Calculated properties

crystal	system	method	remark	energy of the saddle point relative to the starting site (without zero-point energy) [eV]
outward diffusion of P at the Ir(111) surface	1.7 P atoms/nm², from its most stable site 2.15 to 4.3 Å deep to that on the surface	rev-vdW-DF2	not checked against measurements; a host atom moved far off its site; a lower minimum on the inner side makes the barrier from there higher; the saddle leads to a state with a displaced host atom; not the effective barrier, as the route passes a lower minimum that would trap the atom	0.68
P ingress at the Si-terminated (011) face of IrSi	axes b < a < c, 1.3 P atoms/nm², from its most stable site up to 2.15 Å deep to that 2.15 to 4.3 Å deep	r2SCAN+rVV10 on rescaled rev-vdW-DF2 geometries	not checked against measurements; a host atom moved far off its site; metastable, as a structure with a displaced host atom lies over 1 eV lower; a whole plane shifted sideways, so it may depend on the slab's size; the saddle leads to a state with a displaced host atom; not the effective barrier, as the route passes a lower minimum that would trap the atom	1.56
O out-diffusion at the Si-terminated hexagonal MoSi₂(101̄1) surface	the most weakly bound atom of an adsorbed layer of 5.6 O atoms/nm² (4 per cell), with the others left on the surface, from its most stable site 2.15 to 4.3 Å deep to that up to 2.15 Å deep	rev-vdW-DF2	not checked against measurements; not the effective barrier, as the route passes a lower minimum that would trap the atom	0.23
out-diffusion of Cl at the C54-TiSi₂(131) surface terminated by both Si and Ti	axes a < b < c, 1.4 Cl atoms/nm², from its most stable site 2.15 to 4.3 Å deep to that on the surface	BEEF-vdW on rescaled rev-vdW-DF2 geometries	not checked against measurements; a host atom moved far off its site; metastable, as a structure with a displaced host atom lies over 1 eV lower; the saddle leads to a state with a displaced host atom; not the effective barrier, as the route passes a lower minimum that would trap the atom	0.05
F out-diffusion at the stepped Rh(211) surface	1.4 F atoms/nm², from its most stable site 2.15 to 4.3 Å deep to that up to 2.15 Å deep	BEEF-vdW on rescaled rev-vdW-DF2 geometries	not checked against measurements; metastable, as a structure with a displaced host atom lies lower; the saddle leads to a state with a displaced host atom; not the effective barrier, as the route passes a lower minimum that would trap the atom	0.13